- HgPo(311) in Fm-3m, #225: r²SCAN+rVV10 surface energy σ 0.41 J m⁻²